rhombohedral Al1 La1 Pd4 Zn2 [R-3m, #166]
functional: r²SCAN
resistivity–mean free path product along the worst axis: 17.6 ×10⁻¹⁶ Ω m²

monoclinic Ga1 La3 [P21/m, #11]
functional: r²SCAN
resistivity–mean free path product along the worst axis: 28.9 ×10⁻¹⁶ Ω m²